Computed values

crystal, system, theory, remark, result
reaction Rh(acac)(cod)* → Rh(cyclo[CH2CH2CHCHCH2CHCHCH])(acac)* + H* on Rh(211) precovered with 7.9 O per nm², "1.78 nm² cell, acac: acetylacetonate, cod: 1,5-cyclooctadiene", optB88-vdW//rev-vdW-DF2, "the same calculation in rev-vdW-DF2 missed its lab check on clean surfaces' barriers; the barrier may be too high, as the path starts above the reactants' lowest state; the surface itself rearranges; any barrier to entering the layer is left out", transition-state energy relative to the gas-phase reactant -0.83 eV
MoOCl4* → MoOCl3* + Cl* on Mo(321) already carrying 5.4 × 10¹⁴ Al adatoms/cm², in-plane cell area 1.11 nm², r²SCAN+rVV10//rev-vdW-DF2, the same calculation in rev-vdW-DF2 missed its lab check on clean surfaces' barriers, "transition-state energy relative to the gas-phase reactant -5.61 eV; transition-state energy relative to that on the clean surface, both referenced to the gas phase 1.92 eV"